crystal, system, method, result
h-BN, "defect pair of substitutional O on the N site and N on the B site, expt. lattice, q = +1, sym. Cs", GGA-PBEsol, mean distance from N to 2 N neighbours (for the defect's N) 1.325 Å; mean distance from O to 2 B neighbours (for the defect's O) 1.387 Å
alpha-GaN, "defect pair of the N self-interstitial and substitutional B on the Ga site, Cs geometry, charge q = +3", RPBE at r2SCAN's lattice, mean distance from N to 2 N neighbours (for the defect's N) 1.330 Å; mean distance from B to 3 N neighbours (for the defect's B) 1.462 Å